interstitial B at the Σ9 (221)[1-10] STGB in NiAl (CsCl type) (1 solute atom per 0.74 nm²) was studied in DFT-PBEsol (remark: not checked against measurements), where its segregation energy at the most stable site, relative to an interstitial site in bulk NiAl (negative = favourable) equals -1.93 eV.